[PBE+D3(BJ)] SnHfSe4 [C2/m, monoclinic]: formation energy from the elements = -0.80 eV per atom